Pd₂CuGa (I4/mmm); r²SCAN; net magnetization 0.00 μ_B/atom
Na₄CuSc₂In₃ZrS₁₂ (P2/m); DD-r2SCANH with spin-orbit coupling; computed band-gap energy 1.83 eV
DyMn₄Al₈ (I4/mmm); r²SCAN (remark: 4f moments left out); net magnetization 0.00 μ_B/atom
La12UIr5O36 (P-1); r²SCAN; max. atomic moment 1.12 μ_B; Js 0.04 T; E(lowest non-FM order) − E(FM) -15 meV per magnetic atom
Y₇Ir₆ (R3̄m), treated as non-magnetic; r²SCAN; K0 95 GPa
(112̄0) LiBi₃SiO₇ surface (P6₃); r²SCAN; valence band maximum below the vacuum level 5.16 eV
SrV₂O(PO₄)₂ (Pnma); r2SCAN+U; K0 100 GPa
Y₇Cr₈O₂₄ (Cm); r²SCAN; net magnetization 0.00 μ_B/atom
TaPt₂ (P3̄m1); r²SCAN; net magnetization 0.00 μ_B/atom
holmium oxyfluoride (HoOF) (Pnma), (301)-oriented surface; r²SCAN; surface formation energy 1.07 J m-2
Cs3Pd2 (R-3); r²SCAN; K0 6 GPa
AlAsSe (Pm); r2SCAN+rVV10; E_form -0.61 eV/atom
(101) Na₅InO₄ surface (Pmmn); r²SCAN (remark: on (101), with the saddle 0.15 eV below the gas); r2SCAN activation energy for H₂ dissociation from the gas phase 0 eV
CaHf₂N₃ (C2/m); r2SCAN+rVV10; V/N 12.2 A^3/atom
Pt3B (P6322), (11-20) surface; r²SCAN; surface formation energy 1.44 J m-2
RaNiP₂O₇ (P2₁/c); r2SCAN+U; E_form -2.58 eV/atom